DFT results

According to DFT-r2SCAN, BaPbBO3Br (No. 143) (+2.4% isotropic strain within the (0001) plane) has an energy relative to the unstrained cell of 6.632 meV/atom and a mean in-plane stress, positive in tension of 1.900 GPa. According to r2SCAN+D3(BJ), ordered In2Se2.5S0.5 (No. 8) (under uniaxial strain of -1.2% in the [010] direction) has an energy relative to the unstrained cell of 1.033 meV/atom and a uniaxial stress, positive in tension of -1.100 GPa. At the optB88-vdW level, ordered Ga0.75Al0.25P0.5As0.5 (No. 156) (under uniaxial strain of +2.4% in the [1-100] direction) shows an energy relative to the unstrained cell of 4.515 meV/atom and a uniaxial stress, positive in tension of 2.789 GPa. At the PET-OMAD-S (machine-learned potential) level, ordered SnS0.25Te0.75 (No. 166) (+2% axial strain along [11-20] at fixed cross-section) shows an energy relative to the unstrained cell of 2.704 meV/atom and a uniaxial stress, positive in tension of 1.450 GPa. According to PBEsol+SOC, HgTe (No. 216) (+1.5% isotropic strain within the (110) plane) has an energy relative to the unstrained cell of 3.087 meV/atom and a mean in-plane stress, positive in tension of 1.002 GPa. According to PBEsol+D3, wurtzite CdS (No. 186) (+4.5% biaxial strain in (0001), no Poisson relaxation) has an energy relative to the unstrained cell of 42.58 meV/atom and a mean in-plane stress, positive in tension of 5.641 GPa. According to MEAM (force field), AlN (No. 160) (under uniaxial strain of +0.8% in the [0001] direction) has an energy relative to the unstrained cell of 0.535 meV/atom and a uniaxial stress, positive in tension of 2.056 GPa. According to r2SCAN+SOC, Pt2Cu5Ni (No. 139) (+2% isotropic strain within the (100) plane) has an energy relative to the unstrained cell of 9.253 meV/atom and a mean in-plane stress, positive in tension of 5.986 GPa. According to DFT-r2SCAN, ordered RbKSe0.5S0.5 (No. 31) (-1% isotropic strain within the (010) plane) has an energy relative to the unstrained cell of 0.840 meV/atom and a mean in-plane stress, positive in tension of -0.396 GPa. At the PET-OMAD-S (machine-learned potential) level, Ti2TaW5 (C2/m) (+4.5% biaxial strain in the (001) plane, other dimensions held) shows an energy relative to the unstrained cell of 87.46 meV/atom and a mean in-plane stress, positive in tension of 18.03 GPa. At the r2SCAN-L level, Rb2OsO2F4 (No. 12) (+1.5% shear, axes [010] and [100]) shows an energy relative to the unstrained cell of 0.207 meV/atom and a shear stress of 0.263 GPa. At the Stillinger-Weber (force field) level, ordered Hg0.8Zn0.2S (No. 119) (under uniaxial strain of -0.5% in the [100] direction) shows an energy relative to the unstrained cell of 0.136 meV/atom and a uniaxial stress, positive in tension of -0.368 GPa. At the DFT-PBEsol level, LaLuO3 (No. 62) (under uniaxial strain of +2% in the [100] direction) shows an energy relative to the unstrained cell of 3.457 meV/atom and a uniaxial stress, positive in tension of 3.885 GPa. At the DFT-r2SCAN level, Cs2ThBr5I (No. 107) (under uniaxial strain of +0.8% in the [100] direction) shows an energy relative to the unstrained cell of 0.110 meV/atom and a uniaxial stress, positive in tension of 0.101 GPa. At the MACE-MPA-0 (machine-learned potential) level, zinc-blende CuO (+2.4% axial strain along [110] at fixed cross-section) shows an energy relative to the unstrained cell of 3.436 meV/atom and a uniaxial stress, positive in tension of 3.920 GPa. According to PET-OMat-S+D3(BJ) (machine-learned potential), HfSnS4 (No. 156) (under uniaxial strain of +1.5% in the [1-100] direction) has an energy relative to the unstrained cell of 1.978 meV/atom and a uniaxial stress, positive in tension of 1.885 GPa.